Computed values

Crystal & Space group & Theory & Result \\
\hline
ordered Na$_{0.25}$Li$_{0.75}$NiF$_{3}$ & Im$\bar{3}$, No. 204 & r2SCAN+U & density-of-states mass of conduction electrons 14 m0; 300 K effective density of conduction-band states N$_{C}$ 1.3e+21 cm⁻³; energy offset of the next same-spin conduction band 0.00 eV; valence-band hole effective mass 6.0 m0; density-of-states mass m$_{d}$* for holes 11 m0; effective density of states for holes at T = 300 K 9.7e+20 cm⁻³ \\
Zn$_{2}$Au$_{3}$Sr$_{2}$ & Cmcm, No. 63 & r2SCAN meta-GGA & 450 nm reflectance 53 %; 550 nm reflectance 62 %; 633 nm reflectance 64 %; 650 nm reflectance 65 % \\